Calculated properties

According to RPBE on rescaled PBEsol geometries, a free-standing 0.68 nm thick (111) film of Pt (Fm-3m) (3 atomic layers, with 7.5 F atoms/nm² adsorbed in an ordered layer on the top face) (remark: not checked against measurements) has an adsorption energy per F atom (against ½ F2, negative if bound, without zero-point energy) of -1.71 eV.